{"formula": "a free-standing (001) film of 5 cation layers cut from polar orthorhombic (Pca21) Hf0.5Zr0.5O2", "case": "polar axis c, Hf and Zr in alternate planes, bare, faces named by its polarization as cut", "xc": "PBEsol on r2SCAN+rVV10 geometries", "remark": "not checked against measurements", "energy of the crystal that it was cut from relative to the bulk monoclinic (P21/c) phase [meV per cation]": 55.8}
{"formula": "free-standing ZrO2 slab (parent phase: tetragonal P42/nmc, orientation: (110), cation layers: 8)", "case": "indexed on a 3.6 × 3.6 × 5.2 Å cell, bare", "xc": "LDA on r2SCAN+rVV10 geometries", "remark": "not checked against measurements", "energy of the crystal that it was cut from relative to the bulk monoclinic (P21/c) phase [meV per cation]": 54.7}